{"formula": "NaPSSe2", "sg": "Immm", "xc": "r²SCAN+SOC", "V/N [Å³/atom]": 27.5}
{"formula": "AlN", "sg": "P4_2/mnm", "experiment": "AlN (cph, P63mc): density = 3.27 g/cm³ (from lattice parameter)", "xc": "r2SCAN", "a [Å]": 5.282, "unit-cell edge length c [Å]": 3.098, "theoretical density [g/cm³]": 3.150, "average nearest-neighbor distance ⟨d_NN⟩ [Å]": 1.862, "minimum distance from N to its nearest neighbors [Å]": 1.862, "maximum distance from N to its first-shell neighbors [Å]": 1.911}